Calculated properties

[HSE] CaPdNiAl5 in Imm2, (100) surface, 9.8 Å film: WF = 4.06 eV
[r²SCAN] In3CuPd4 in P4/mmm, no. 123, Pt at the Pd position (PtPd) (8-fold site), 1 of 16 replaced: ΔE_sub = 0.12 eV